Computed values

Calculations on the point defect Zr$_{\mathrm{Sc}}$ (site 2 of 2) in rhombohedral Sc$_2$GaAlO$_6$ in R3 (substituted fraction x = 1/8) with DFT (PBE) yield a substitution energy of 2.48 eV. Calculations on the point defect S$_{\mathrm{N}}$ (site 2 of 3) in monoclinic Hf$_3$CN$_2$ in P2/m (substituted fraction x = 1/8) with SevenNet-0 (machine-learned potential) yield a substitution energy of 1.65 eV. Calculations on the point defect Ba$_{\mathrm{K}}$ in perovskite KMgH$_3$ (substituted fraction x = 1/8) with SevenNet-0 (machine-learned potential) yield a substitution energy of -1.10 eV. Calculations on Te substituting for Br in Na4PBr in R-3m (1 in 4) with rev-vdW-DF2 (remark: doubtful: it includes the strain energy of another functional's geometry) yield a substitution energy of 1.06 eV.